Simulation summary

At the RPBE ΔSCF on r2SCAN+rVV10 geometries level, a surface Mo atom (bonded to 10 Mo, and to 2 Cl and W of the adsorbate; 0.2 Å above the adsorbate-free surface's top heavy atom) beside reacted WCl6 (split into Cl2W (on Mo) and 4 × Cl (on Mo)) on pristine molybdenum (110) substrate (adsorbed at an areal density of 0.89/nm²) (remark: its lab check passed, but had no case like this; other products may be lower) shows a binding energy of the Mo 3d5/2 photoemission line (zero at the Fermi level, calibrated using one measured line) of 227.85 eV and a binding energy offset of the molybdenum 3d5/2 photoemission peak from the substrate's own peak of -0.04 eV.